Computed values

r²SCAN predicts that orthorhombic Pr₂WN₄ (space group Fddd, #70) (remark: 4f levels left out) has a calculated electronic band gap of 1.56 eV.
HSE06 gives tetragonal BaIn₆Sn₂ (space group P4/mmm, #123) a calculated electronic band gap of 0.00 eV.
HSE06 predicts that trigonal CsRbPdF₆ (space group P3m1, #156) has a calculated electronic band gap of 4.54 eV.
HSE06 gives tetragonal CoGaCrO₄ (space group P4₁22, #91) a calculated electronic band gap of 3.94 eV.
HSE06 gives trigonal Mo(PO₄)₂ (space group P-3m1, #164) a calculated electronic band gap of 2.23 eV.
r²SCAN predicts that monoclinic La₄Ir₂Cu (space group C2/m, #12) has a calculated electronic band gap of 0.00 eV.
HSE06 predicts that LaAc3Al4O12 (space group R-3m) has a calculated electronic band gap of 5.36 eV.
HSE06 gives La7ScAl8O24 (space group Pm-3m) a calculated electronic band gap of 4.13 eV.
HSE06 gives monoclinic K₂Sm₂NpSe₆ (space group C2/m, #12) (remark: 4f levels left out) a calculated electronic band gap of 2.46 eV.
r²SCAN+U predicts that PbNi6Mn2Te3O18 (space group P63/m) has a calculated electronic band gap of 2.65 eV.
HSE06 predicts that monoclinic Cs₃RbAg₂As₂ (space group Pm, #6) has a calculated electronic band gap of 1.61 eV.
HSE06 gives K3Y3TeS8 (space group R-3m) a calculated electronic band gap of 2.48 eV.